At the PBEsol level, the band of the Si-O stretch of OH bonded to Si (mixed with the motion of the slab's own bonds; bend of OH bonded to Si; the lower in wavenumber of 2 such; one mode per cell) at the reacting site after the step O-H* + SiH3(NiPr2) → O-SiH3* + HNiPr2 on a-SiO2 surface at a coverage of 4.1 OH/nm² (1.5 nm² cell) (remark: such values missed their lab check in r2SCAN+rVV10; one small patch, and a learned potential made the glass; the product may have lower forms) shows an ω_harm of 911 cm⁻¹.
According to PBEsol at r2SCAN's lattice, a selenium–fluorine defect pair (Se_Si–F_i) in silicon (charge 0, C1 but nearly Cs symmetry, local vibrational mode: the only one, mainly a stretch of Si-F) has a vibrational wavenumber in the harmonic approximation using a cell with 64 sites and a single k point of 773 cm⁻¹.